Calculated properties

formula, space group, method, result, observed
MnO, I-4m2, DFT-HSE06, computed minimum direct energy gap 1.93 eV; volumetric mass density 4.50 g/cm^3; decomposition energy (negative if stable) -105 meV atom⁻¹, "MnO (manganosite, Fm-3m): density = 5.4 g/cm³"
1T-TiTe2, -, r2SCAN+DMFT at 600 K with a fixed double counting, "DMFT magnetic-ion character of the band-edge states (lesser of the two edge values, 0 if there is no gap or a broad band defines it) 0.00 %", -
triclinic NbPtLaO6, P-1, DFT-r2SCAN, V/N 13 Å³ per atom, -
monoclinic WAlAuO6, C2/m, r2SCAN+rVV10, ΔEf -2.0 eV/atom, -
trigonal Bi3CrAs, P3, r2SCAN+rVV10, volumetric mass density 8.84 g/cm^3; decomposition energy (negative if stable) 109 meV atom⁻¹; energy of cohesion 2.95 eV/atom; electronic density of states at the Fermi level N(EF) 0.30 per eV per atom, -
monoclinic Au5BO4, P2/c, r2SCAN+rVV10, volumetric mass density 12.55 g/cm^3; decomposition energy (negative if stable) 76 meV atom⁻¹; energy of cohesion 4.32 eV/atom; electronic density of states at the Fermi level N(EF) 0.11 per eV per atom, -
monoclinic V2HfSc4Li2N8, Pc, DFT-r2SCAN, V/N 10 Å³ per atom, -
half-Heusler PtHfGe, F-43m, DFT-HSE06, computed band gap Eg 1.5 eV, -